Calculated properties

Q: What does r²SCAN give for ordered V3Sb0.5P0.5 (space group Pmna, orthorhombic)?
A: The magnetic moment is 0.00 μ_B/atom.